{"formula": "Sc4N2SbTe", "sg": "P-6m2", "xc": "DFT-PBEsol", "phonon-limited resistivity at 300 K [μΩ cm]": 43.1}
{"formula": "PtCuAl₂", "sg": "Cmme", "xc": "DFT-PBEsol", "phonon-limited resistivity at 300 K [μΩ cm]": 11.8}
{"formula": "W₂Ti₂GeSi₇", "sg": "P4mm", "xc": "DFT-r2SCAN", "phonon-limited resistivity at 300 K [μΩ cm]": 19.1}
{"formula": "ZrPdAl₂", "sg": "Cmcm", "xc": "DFT-r2SCAN", "phonon-limited resistivity at 300 K [μΩ cm]": 24.7}
{"formula": "V2H", "sg": "C222", "case": "on the lattice of Ta2H", "xc": "DFT-r2SCAN", "phonon-limited resistivity at 300 K [μΩ cm]": 85.7}
{"formula": "V₂GeSi₃", "sg": "Amm2", "case": "in the W₂GeSi₃ lattice", "xc": "DFT-r2SCAN", "phonon-limited resistivity at 300 K [μΩ cm]": 14.8}
{"formula": "NbTiGe₂", "sg": "P2/m", "xc": "DFT-r2SCAN", "phonon-limited resistivity at 300 K [μΩ cm]": 34.0}
{"formula": "BaMgAuGa₂", "sg": "Imm2", "xc": "DFT-r2SCAN", "phonon-limited resistivity at 300 K [μΩ cm]": 30.8}
{"formula": "YNi2GeP", "sg": "I4mm", "xc": "DFT-r2SCAN", "phonon-limited resistivity at 300 K [μΩ cm]": 16.7}
{"formula": "Mg₂AuAg", "sg": "Fm-3m", "case": "starting from the Fm-3m structure", "xc": "DFT-PBEsol", "phonon-limited resistivity at 300 K [μΩ cm]": 4.6}
{"formula": "Rh₂In₃", "sg": "P-3m1", "xc": "DFT-r2SCAN", "phonon-limited resistivity at 300 K [μΩ cm]": 15.1}
{"formula": "fluorite-type CoSi2", "sg": "Fm-3m", "case": "-1% biaxial strain in the (001) plane", "xc": "DFT-r2SCAN", "phonon-limited resistivity at 300 K [μΩ cm]": 8.8, "observed": "unstrained CoSi2 (Fm-3m): resistivity = 15 μΩ cm (single crystal, 298 K, high residual resistivity from defects)"}
{"formula": "Ta₄Rh₃", "sg": "P6/mmm", "xc": "DFT-r2SCAN", "phonon-limited resistivity at 300 K [μΩ cm]": 38.3}
{"formula": "V₃Al", "sg": "Cmmm", "xc": "DFT-r2SCAN", "phonon-limited resistivity at 300 K [μΩ cm]": 46.4}
{"formula": "BaCa", "sg": "Fd-3m", "case": "in the BaSr lattice", "xc": "DFT-PBEsol", "remark": "doubtful: two programs disagree under PBEsol", "phonon-limited resistivity at 300 K [μΩ cm]": 81.0}
{"formula": "PdCuS₂", "sg": "Pmna", "xc": "DFT-PBEsol", "phonon-limited resistivity at 300 K [μΩ cm]": 31.5}
{"formula": "ZrTiAu", "sg": "Imma", "xc": "DFT-r2SCAN", "remark": "doubtful", "phonon-limited resistivity at 300 K [μΩ cm]": 112.4}
{"formula": "VW2", "sg": "P-3m1", "xc": "DFT-r2SCAN", "phonon-limited resistivity at 300 K [μΩ cm]": 4.8}
{"formula": "W₆SiAs", "sg": "Pm-3", "case": "in the V₆SiAs lattice", "xc": "DFT-r2SCAN", "phonon-limited resistivity at 300 K [μΩ cm]": 10.1}
{"formula": "TiVW₂N₂", "sg": "Imm2", "xc": "DFT-PBEsol", "phonon-limited resistivity at 300 K [μΩ cm]": 25.3}
{"formula": "NbPd₃Zn₂", "sg": "P4/mmm", "xc": "DFT-PBEsol", "phonon-limited resistivity at 300 K [μΩ cm]": 13.4}
{"formula": "AuAg₅", "sg": "P4/mmm", "xc": "DFT-PBEsol", "phonon-limited resistivity at 300 K [μΩ cm]": 2.0}
{"formula": "Nb₅Mo₃", "sg": "Pmm2", "xc": "DFT-r2SCAN", "phonon-limited resistivity at 300 K [μΩ cm]": 7.8}
{"formula": "Ti₃B₄", "sg": "Immm", "xc": "DFT-PBEsol", "phonon-limited resistivity at 300 K [μΩ cm]": 12.6}